CaCuGe (P-6m2) by DFT-r2SCAN -> plasma energy 5.22 eV, rms electron group velocity at E_F 7.87 ×10⁵ m/s, ρ_0λ product 14.9 ×10⁻¹⁶ Ω m², lowest free-carrier plasma energy 4.42 eV, maximum plasma energy ħω_p 6.53 eV, electrical resistivity times electron mean free path (ρ·λ) for transport along the best axis 10.2 ×10⁻¹⁶ Ω m²
SrCaMnRuO6 (P21) by r²SCAN+U -> product of resistivity and electron mean free path along the least favourable axis 109 ×10⁻¹⁶ Ω m², charge-current spin polarization P_j 100 %
RbTlAl2Br8 (R-3) by r²SCAN+rVV10 -> E_f -1.39 eV atom⁻¹
RbRu(SO4)2 (C2/m) by DFT-r2SCAN -> average partial charge on rubidium by Bader partitioning 0.92 e, average partial charge on ruthenium by Bader partitioning 1.73 e, average partial charge on sulfur by Bader partitioning 4.06 e, average partial charge on oxygen by Bader partitioning -1.35 e